Computed values

Task: estimate the GGA-PBEsol result for a neutral ruthenium monovacancy (V<sub>Ru</sub>) (next to 1 Ni, 5 Ru and 7 Ta) in Ta<sub>5</sub>Ru<sub>6</sub>Ni [Immm, #71] (24-atom cell).
Answer: near-Fermi-level density of states (DOS, window half-width ≈ 0.4 eV) 0.639 states/eV per atom

Task: estimate the r²SCAN result for La3Ru2Zn9 [C2/m].
Answer: near-Fermi-level density of states (DOS, window half-width ≈ 0.4 eV) 0.605 states/eV per atom

Task: estimate the OFR2 result for tellurium substituting for selenium (Te<sub>Se</sub>) in Hf<sub>4</sub>AlC<sub>2</sub>Se [P-6m2, #187] (1 in 4).
Answer: near-Fermi-level density of states (DOS, window half-width ≈ 0.4 eV) 0.247 states/eV per atom

Task: estimate the r2SCAN+SOC result for MnReIr<sub>8</sub> [P4/m, #83].
Answer: near-Fermi-level density of states (DOS, window half-width ≈ 0.4 eV) 0.801 states/eV per atom, maximum site-projected spin moment 3.609 μB, magnitude of the largest atomic orbital magnetic moment 0.078 μB and mixing enthalpy with respect to I4/m MnIr<sub>4</sub> and I4/m ReIr<sub>4</sub> -1.304 meV per atom

Q: What does r2SCAN+rVV10 give for Pt substituting for Fe (12-fold site) in Fe5Al8 [I-43m] (1 in 10)?
A: The near-Fermi-level density of states (DOS, window half-width ≈ 0.4 eV) is 0.389 states/eV per atom, the spin polarization P close to the Fermi level is -35.42 %, the net magnetic moment of the simulation cell (spin only) is 14.98 μB and the maximum site-projected spin moment is 2.307 μB.

Q: What does HSE give for MgScPt [P31m, #157]?
A: The near-Fermi-level density of states (DOS, window half-width ≈ 0.4 eV) is 0.566 states/eV per atom.

Q: What does r²SCAN give for neutral tungsten on the tantalum site (W<sub>Ta</sub>) (next to 4 Mo, 4 Ta and 6 W) in ordered TaW<sub>1.5</sub>Mo<sub>1.5</sub> [Pmm2, #25] (32-atom cell)?
A: The near-Fermi-level density of states (DOS, window half-width ≈ 0.4 eV) is 0.428 states/eV per atom.

Task: estimate the PBEsol+SOC result for VWTaC3 [P3m1].
Answer: near-Fermi-level density of states (DOS, window half-width ≈ 0.4 eV) 0.494 states/eV per atom

Task: estimate the AM05+U result for NiGaSn [F-43m, #216].
Answer: near-Fermi-level density of states (DOS, window half-width ≈ 0.4 eV) 0.331 states/eV per atom

Q: What does r²SCAN give for Pb substituting for In (6-fold site) in a sheet of In3Se4 (1 in 12)?
A: The near-Fermi-level density of states (DOS, window half-width ≈ 0.4 eV) is 0.181 states/eV per atom.

Q: What does GGA-PBEsol give for UNiAs<sub>2</sub> [P4/nmm, #129]?
A: The near-Fermi-level density of states (DOS, window half-width ≈ 0.4 eV) is 1.513 states/eV per atom and the maximum site-projected spin moment is 1.459 μB.

Q: What does AM05 give for nickel substituting for zinc (Ni<sub>Zn</sub>) in La<sub>2</sub>FeZnC [P4/mmm, #123] (1 in 6) (remark: doubtful: the cells may be in different spin or electronic states, so their differences needn't come from the stated change)?
A: The near-Fermi-level density of states (DOS, window half-width ≈ 0.4 eV) is 0.808 states/eV per atom.

Q: What does HSE give for a neutral tantalum monovacancy (V<sub>Ta</sub>) in TiTaWRu [P4mm, #99] (32-atom cell)?
A: The near-Fermi-level density of states (DOS, window half-width ≈ 0.4 eV) is 0.516 states/eV per atom.

Task: estimate the HSE result for a neutral tantalum monovacancy (V<sub>Ta</sub>) in Ta<sub>2</sub>Nb<sub>5</sub> [C2/m, #12] (28-atom cell).
Answer: near-Fermi-level density of states (DOS, window half-width ≈ 0.4 eV) 1.086 states/eV per atom

Q: What does r²SCAN give for Ta substituting for Y in MgLa2Y [P4mm] (1 in 8) (remark: doubtful: the cells may differ in a second way, such as a distortion that only some of them made, so their differences needn't come from the stated change)?
A: The near-Fermi-level density of states (DOS, window half-width ≈ 0.4 eV) is 1.143 states/eV per atom.

Q: What does GGA-PBEsol give for nickel substituting for iron (Ni<sub>Fe</sub>) in FeIr<sub>5</sub> [P4/mmm, #123] (1 in 8)?
A: The near-Fermi-level density of states (DOS, window half-width ≈ 0.4 eV) is 0.987 states/eV per atom, the spin polarization P close to the Fermi level is 0.62 %, the net magnetic moment of the simulation cell (spin only) is 3.142 μB and the maximum site-projected spin moment is 2.256 μB.